r2SCAN+rVV10 gives ZrNi₂Zn₃ (P6/mmm, #191) a formation energy from the elements of -0.4 eV per atom.
r²SCAN predicts that Ba₃WO₆ (Fm3̄m, #225) has a formation energy from the elements of -2.8 eV per atom.
r2SCAN+rVV10 gives RbSeO₂F (Pnma, #62) a bulk modulus B0 of 23 GPa.
r²SCAN predicts that AgAlCr₄Se₈ (F4̄3m, #216) has a shear elastic modulus of 31 GPa and a Young's modulus of 81 GPa.
r²SCAN gives Sc₅Ga₂Sb₂ (Cmce, #64) a formation energy from the elements of -0.9 eV per atom.
r2SCAN+U with independent particles and r2SCAN+U's gap gives Sr₄Ni₃O₉ (P321, #150) a polarization anisotropy of the absorption onset of 0.05 eV, an ε∞ (IPA) of 5.87, an α(589 nm) of 7.99 per μm and a maximum theoretical power conversion efficiency (PCE) of a solar absorber layer 50 nm thick of 14.6 %.
r²SCAN predicts that Y₄In₂N (I4/mmm, #139) has a shear elastic modulus of 33 GPa and a Young's modulus of 86 GPa.
r2SCAN+rVV10 gives Bi2Te (P-3m1) a phonon mean-free-path at a normalised accumulated thermal conductivity of 0.5 at 300 K (Peierls–Boltzmann equation, r²SCAN) of 17.9 nm and a four-phonon scattering fraction for heat-carrying modes at 300 K from the Boltzmann transport equation with r2SCAN of 18.8 %.